Computed values

Q: What does r2SCAN+rVV10 give for an isolated GaN(10-10) slab of 6 cation planes built from the P6_3mc wurtzite phase ((2×1) surface cell of 33 Å², 3 HF adsorbed per side) (remark: not checked against measurements)?
A: The mean net Bader charge of NH bridging 3 cations at the surface is -1.03 e.